compound; symmetry; case; method; result
FrRuF6; R-3m; -; DFT (PBEsol); "elastic constant C44 2.67 GPa; largest spin moment on one atom 1.723 μB; Poisson's ratio (Hill average) 0.320; longitudinal speed of sound in a polycrystal 2.025 km/s; transverse speed of sound in a polycrystal 1.043 km/s; elastic Debye temperature 129.3 K"
Au3Pd; P63/mmc; lithium incorporated on the palladium sublattice (LiPd), substituted fraction x = 1/6; r2SCAN+rVV10; density of states within about 0.4 eV of the Fermi level 0.306 states/eV per atom
Sn2ZnY (100); P4/nmm; 8.6 Å thick film; optB88-vdW; density of states within about 0.2 eV of the Fermi level 0.458 states/eV per atom
FeMnScB2; I-4m2; -; PBEsol+DMFT; "largest lasting moment of a d shell in the paramagnet 1.170 μB; largest instantaneous moment of a d shell 2.215 μB"